Simulation summary

## zinc- and titanium-codoped wurtzite AlN, with 16.7% and 16.7% of cation sites occupied, respectively, (0001) film, εxx = εyy = -1%, single SQS cell (Al₃₂Zn₈Ti₈N₄₈)
DFT-r2SCAN results
remark: not checked against measurements
clamped static relative permittivity perpendicular to the c axis: 9.78
static dielectric tensor component ε33 at fixed strain: 11.90

## wurtzite ZnO, (0001) film at 0% biaxial strain
DFT (LDA) results
remark: not checked against measurements
clamped static relative permittivity perpendicular to the c axis: 9.37
static dielectric tensor component ε33 at fixed strain: 10.11

## wurtzite-type AlN containing Si at 6.25% of cation sites and charge-balancing cation vacancies at 2.08% of cation sites, (0001) film, εxx = εyy = 0%, single SQS cell (Al₄₄Si₃N₄₈)
DFT-PBEsol results
remark: not checked against measurements
clamped static relative permittivity perpendicular to the c axis: 8.45
static dielectric tensor component ε33 at fixed strain: 10.00

## wurtzite GaN doped with 16.7% B on the cation sites, (0001) film, εxx = εyy = 0%, single SQS cell (Ga₄₀B₈N₄₈)
DFT-PBEsol results
remark: not checked against measurements
clamped static relative permittivity perpendicular to the c axis: 10.34
static dielectric tensor component ε33 at fixed strain: 12.88

## zinc- and zirconium-codoped wurtzite AlN, with 16.7% and 16.7% of cation sites occupied, respectively, (0001) film, εxx = εyy = +2%, single SQS cell (Al₃₂Zn₈Zr₈N₄₈)
DFT-PBEsol results
remark: not checked against measurements
clamped static relative permittivity perpendicular to the c axis: 11.02
static dielectric tensor component ε33 at fixed strain: 16.35

## wurtzite GaN doped with 33.3% Sc on the cation sites, (0001) film, εxx = εyy = -1%, single SQS cell (Ga₃₂Sc₁₆N₄₈)
DFT-r2SCAN results
remark: not checked against measurements
clamped static relative permittivity perpendicular to the c axis: 10.53
static dielectric tensor component ε33 at fixed strain: 12.61

## wurtzite-type Al₀.₇₅Sc₀.₂₅N containing Zr at 6.25% of cation sites and charge-balancing cation vacancies at 2.08% of cation sites, zero pressure, one Al₃₂Sc₁₂Zr₃N₄₈ SQS
DFT-PBEsol results
clamped static relative permittivity perpendicular to the c axis: 10.22
static dielectric tensor component ε33 at fixed strain: 16.32

## magnesium- and vanadium-codoped wurtzite AlN, with 8.33% and 4.17% of cation sites occupied, respectively, zero pressure, one Al₄₂Mg₄V₂N₄₈ SQS
r2SCAN+rVV10 results
clamped static relative permittivity perpendicular to the c axis: 8.44
static dielectric tensor component ε33 at fixed strain: 10.09